Calculated properties

| compound | symmetry | case | method | remark | highest-frequency Γ mode without LO–TO splitting [cm⁻¹] |
|---|---|---|---|---|---|
| ZrNi$_{5}$ | Cmmm, #65 | uniaxial [010] strain of +1.6% | hybrid DFT (HSE06) | without LO-TO splitting | 252 |
| RbAu3Si | R3m | +0.5% biaxial strain in the (11-20) plane | DFT (r2SCAN) | without LO-TO splitting | 307 |
| GaAl$_{5}$N$_{4}$P$_{2}$ | P3m1, #156 | - | DFT (r2SCAN) | without LO-TO splitting | 755 |
| Y6Zn3AlGa2 | Immm | +1.2% uniaxial strain along [001] | DFT (PBEsol) | without LO-TO splitting | 260 |
| HfScAu8Zn2 | P-1 | - | DFT (r2SCAN) | without LO-TO splitting | 230 |
| H$_{5}$NCl$_{2}$ | Imm2, #44 | P = 8 GPa | PET-OMat-S+D3(BJ) (machine-learned potential) | without LO-TO splitting | 3213 |
| Ti$_{3}$Mo$_{3}$Au$_{2}$ | R32, #155 | - | PET-MAD-S 1.6 (machine-learned potential) | without LO-TO splitting | 282 |
| FePt5 | Cmmm | - | PET-OMat-S (machine-learned potential) | without LO-TO splitting | 191 |
| RePd$_{2}$PtO$_{6}$ | Cmmm, #65 | - | hybrid DFT (HSE06) | doubtful: it relaxed to a cell whose proportions differ from the given one's by over 8%; without LO-TO splitting | 648 |
| α-O | C2/m, #12 | P = 4.5 GPa | HSE06+D3(BJ) | without LO-TO splitting | 1748 |
| La$_{3}$YLu$_{2}$Se$_{3}$S$_{3}$ | Cm, #8 | - | DFT (PBEsol) | without LO-TO splitting | 301 |
| Au$_{3}$Al | P4/mmm, #123 | - | PET-MAD-S 1.6 (machine-learned potential) | without LO-TO splitting | 153 |